Calculated properties

Crystal & Symmetry & Theory & ΔH_mix relative to ScClI2 (C2/m) and ScClBr2 (C2/m) [meV per atom] \\
\hline
triclinic Sc2Cl2IBr3 & P1, #1 & DFT (LDA) & 3.437 \\